DFT-PBE run on orthorhombic Ge₂LaNa (space group Cmcm, no. 63) finished: volume = 26.7 Å³/atom